crystal  symmetry  method  result
C8H16Cl2N4O2  P21  r²SCAN+rVV10  d_NN(H–O) 0.97 Å; d_NN(H–N) 1.03 Å; d_NN(C–H) 1.08 Å; d_NN(N–N) 1.31 Å; d_NN(C–N) 1.35 Å; d_NN(C–O) 1.40 Å
intermetallic Sr2Pt2In3  C2/m  r²SCAN  d_NN(Pt–In) 2.76 Å; d_NN(Sr–Pt) 3.15 Å